{"formula": "bare Pd(111)", "case": "C atom (in C6H5CoO; bonded to H, 2 C and Co; one of 5 alike) of the adsorbed product of the step CoCp(CO)2 → Co(C5H5)(CO)* + CO*, coverage 0.95 per nm²", "xc": "RPBE ΔSCF on r²SCAN+rVV10 geometries", "remark": "its lab check passed, but had no case like this; may be in another magnetic state; the product may have lower forms", "core-level C 1s binding energy (from the Fermi level, calibrated to one measured line) [eV]": 284.05}